Calculated properties

Compound & Symmetry & Theory & Volume [Å^3/atom] \\
\hline
NaLaSn$_2$O$_6$ & P4/mmm & DFT (PBEsol) & 13 \\